DFT results

Ho3SnTe2 (holmium tin telluride) [C2/m, no. 12] by r²SCAN → smallest principal value of ħω_p 3.77 eV, median-to-maximum ratio of the plasma frequencies along the three principal axes 1, solar absorption efficiency of a flat surface 60 %, visible light transmittance of a film 10 nm thick 39 %, plasmonic figure of merit −ε′/ε″ at 633 nm 0.00, reflectivity at 633 nm 37 %
3R-NbS2 [R3m, no. 160], wavelength: 633, thickness: 10 by r²SCAN → smallest principal value of ħω_p 0.55 eV, median-to-maximum ratio of the plasma frequencies along the three principal axes 1, photon-energy span of the optically clear window above the lowest-lying plasmon mode 0.42 eV, reflectivity at 633 nm 25 %, plasmonic figure of merit −ε′/ε″ at 633 nm 0.00, L* value 59
YZr2N3 (yttrium zirconium nitride) [I4/mmm, no. 139] by r²SCAN → smallest principal value of ħω_p 5.33 eV, median-to-maximum ratio of the plasma frequencies along the three principal axes 1, solar absorption efficiency of a flat surface 26 %, visible light transmittance of a film 10 nm thick 83 %, plasmonic figure of merit −ε′/ε″ at 633 nm 4.24, reflectivity at 633 nm 87 %
Sc4O [Cmce], wavelength: 633, thickness: 10 by PBEsol → smallest principal value of ħω_p 1.78 eV, median-to-maximum ratio of the plasma frequencies along the three principal axes 0.55, reflectivity at 633 nm 53 %, plasmonic figure of merit −ε′/ε″ at 633 nm 0.16, L* value 75, CIELAB red–green component 4
Sr2NbO4 (strontium niobium oxide) [I4/mmm, no. 139] by r²SCAN+rVV10 → smallest principal value of ħω_p 0.29 eV, median-to-maximum ratio of the plasma frequencies along the three principal axes 1, solar absorption efficiency of a flat surface 66 %, visible light transmittance of a film 10 nm thick 92 %, plasmonic figure of merit −ε′/ε″ at 633 nm 0.00, reflectivity at 633 nm 5 %
SrNbO3 (strontium niobium oxide) [Pnma, no. 62] by r²SCAN+rVV10 → smallest principal value of ħω_p 4.65 eV, median-to-maximum ratio of the plasma frequencies along the three principal axes 0.99, solar absorption efficiency of a flat surface 36 %, visible light transmittance of a film 10 nm thick 97 %, plasmonic figure of merit −ε′/ε″ at 633 nm 3.61, reflectivity at 633 nm 76 %
Ca2YSe3 [P-3m1] by r²SCAN+rVV10 → smallest principal value of ħω_p 1.59 eV, median-to-maximum ratio of the plasma frequencies along the three principal axes 1, solar absorption efficiency of a flat surface 63 %, visible light transmittance of a film 10 nm thick 93 %, plasmonic figure of merit −ε′/ε″ at 633 nm 0.00, reflectivity at 633 nm 7 %
Ti3Si (titanium silicide) [P4_2/n, no. 86], wavelength: 555, thickness: 10 by PBEsol → smallest principal value of ħω_p 1.20 eV, median-to-maximum ratio of the plasma frequencies along the three principal axes 0.63, reflectivity at 555 nm 51 %, plasmonic figure of merit −ε′/ε″ at 555 nm 0.00, L* value 77, CIELAB red–green component 1
Li-Ni-In compound Li2NiIn [F-43m, no. 216] by r²SCAN → smallest principal value of ħω_p 6.62 eV, median-to-maximum ratio of the plasma frequencies along the three principal axes 1, solar absorption efficiency of a flat surface 28 %, visible light transmittance of a film 10 nm thick 36 %, plasmonic figure of merit −ε′/ε″ at 532 nm 0.49, reflectivity at 532 nm 57 %
Li-Pd-Sn compound LiPdSn [P4/nmm, no. 129], wavelength: 633, thickness: 10 by r²SCAN+rVV10 → smallest principal value of ħω_p 3.27 eV, median-to-maximum ratio of the plasma frequencies along the three principal axes 1, reflectivity at 633 nm 71 %, plasmonic figure of merit −ε′/ε″ at 633 nm 0.82, L* value 86, CIELAB red–green component -2
In4As3Te [I-42m, no. 121] by r²SCAN+rVV10 → smallest principal value of ħω_p 3.36 eV, median-to-maximum ratio of the plasma frequencies along the three principal axes 1, solar absorption efficiency of a flat surface 64 %, plasmonic figure of merit −ε′/ε″ at 250 nm 0.42
V-Sn compound V3Sn [Cmcm, no. 63], wavelength: 555, thickness: 200 by PBEsol → smallest principal value of ħω_p 2.01 eV, median-to-maximum ratio of the plasma frequencies along the three principal axes 0.72, reflectivity at 555 nm 55 %, plasmonic figure of merit −ε′/ε″ at 555 nm 0.00, L* value 79, CIELAB red–green component 1